DFT results

| formula | space group | method | upper limit of the r2SCAN phonon spectrum [cm-1] | phonon ω_min (r2SCAN, negative if imaginary, else 0) [cm-1] | frequency of the lowest-lying optic mode at the Brillouin-zone centre (r²SCAN, imaginary taken as negative) [cm-1] | antimony phonon band centre ωav (r2SCAN) [cm-1] | square root of the one-axis MSD of antimony atoms at 0 K calculated with the r²SCAN functional [Å] | r²SCAN average force constant of antimony [N/m] |
|---|---|---|---|---|---|---|---|---|
| AuBaSb | #194 | r2SCAN+rVV10, harmonic | 163 | 0 | 47 | 111 | 0.0395 | 102 |